TiNaKO₃ (C2/c, #15) | PBEsol | shortest distance from Na to its first shell of neighbours: 2.288 Å | longest distance from Na to its first shell of neighbours: 2.325 Å